Computed values

DFT-r2SCAN predicts that ZrIr2Si2 [I4/mmm] has a magnetization M of 0.0 Bohr magnetons per atom.
HSEsol predicts that GaGe₂₆Te₂₇ [Fm-3m] has a magnetization M of 0.0 Bohr magnetons per atom.
r²SCAN+rVV10 predicts that ScZrN₂ [R-3m] has a magnetization M of 0.0 Bohr magnetons per atom.
DFT-r2SCAN gives YWN₂ [P6₃/mmc] (remark: the magnetic order is undecided) a magnetization M of 0.1 Bohr magnetons per atom.
DFT-r2SCAN gives Dy₃Mn₂Co₇ [R-3m] (remark: 4f moments left out) a magnetization M of 1.3 Bohr magnetons per atom.
r²SCAN+rVV10 predicts that ScTiNi₂Sn₂ [R3m] has a magnetization M of 0.0 Bohr magnetons per atom.
DFT-r2SCAN predicts that Dy₂SnS₅ [Pbam] (remark: 4f moments left out) has a magnetization M of 0.0 Bohr magnetons per atom.
DFT-r2SCAN predicts that Li₄Pr₃Ge₄ [Immm] (remark: 4f moments left out) has a magnetization M of 0.0 Bohr magnetons per atom.
DFT-r2SCAN predicts that Nb₆ReAu [Pm-3] has a magnetization M of 0.0 Bohr magnetons per atom.
optB86b-vdW predicts that AlSe [P6₃/mmc] has a magnetization M of 0.0 Bohr magnetons per atom.
DFT-r2SCAN gives La₁₇Sc₆RuO₃₆ [P1] (remark: the magnetic order is undecided) a magnetization M of 0.1 Bohr magnetons per atom.
DFT-r2SCAN predicts that Ni₁₃Zn₃ [I4/mmm] has a magnetization M of 0.4 Bohr magnetons per atom.
HSE06+D3 gives Cu₂SeCl [I-42d] a magnetization M of 0.2 Bohr magnetons per atom.
r²SCAN+rVV10 predicts that Ca₅Au₂Sb [I4/mcm] has a magnetization M of 0.1 Bohr magnetons per atom.
r²SCAN+U gives BiCoO(AsO₄) [P-1] a magnetization M of 0.0 Bohr magnetons per atom.
DFT-r2SCAN gives VFe₃Al₂ [Cmmm] (remark: the magnetic order is undecided) a magnetization M of 0.0 Bohr magnetons per atom.